Calculated properties

Mn2Sc5B7 (Cmmm, #65) by PBE -> magnetic moment per atom 0.00 Bohr magnetons per atom
Mo3CrN4 (C2/m), +1% uniaxial strain along [0001] by HSE06 -> magnetic moment per atom 0.00 Bohr magnetons per atom
V2MnCd2O8 (Cmce, #64) by PBE+U -> magnetic moment per atom 0.39 Bohr magnetons per atom
Zr9MoCr3Ni (P63/mmc) by PBE -> magnetic moment per atom 0.00 Bohr magnetons per atom
chromium orthoniobate (CrNbO4) (I-4m2, #119), (110) in-plane biaxial strain of +1%, no out-of-plane cell relaxation by PBEsol -> magnetic moment per atom 0.49 Bohr magnetons per atom
rutile vanadium(IV) oxide (P4_2/mnm, #136), (001) in-plane biaxial strain of +2.4%, no out-of-plane cell relaxation by revTPSS -> magnetic moment per atom 0.33 Bohr magnetons per atom
Co2Ir (I4/mmm), at 2.5 GPa by PW91 -> magnetic moment per atom 0.00 Bohr magnetons per atom
ReMg4N4 (P-43m, #215) by PBE -> magnetic moment per atom 0.23 Bohr magnetons per atom
VCaCl5 (C2/c, #15) by PBEsol -> magnetic moment per atom 0.29 Bohr magnetons per atom
K2CrAuF8 (Immm) by r2SCAN -> magnetic moment per atom 0.25 Bohr magnetons per atom
CrNb4N5 (R-3m, #166) by AM05 -> magnetic moment per atom 0.17 Bohr magnetons per atom
CoCdO2 (P-4m2, #115) by LAK -> magnetic moment per atom 0.00 Bohr magnetons per atom
BiNi2Li2O6 (C222_1, #20) by r2SCAN -> magnetic moment per atom 0.27 Bohr magnetons per atom
PtCr2O5 (Cmcm, #63) by PBE+U -> magnetic moment per atom 0.00 Bohr magnetons per atom
BFN (Ba2FeNbO6) (P4/mmm, #123), +1.6% (110) biaxial strain by HSE06 -> magnetic moment per atom 0.50 Bohr magnetons per atom
AlNiCoNb (P4mm, #99) by PBEsol -> magnetic moment per atom 0.00 Bohr magnetons per atom